HSE06 hybrid DFT predicts that the Al₇In₆ (10-11) surface (R-3m, no. 166) (film 4.8 angstroms in thickness) has a work function Φ of 4.25 eV.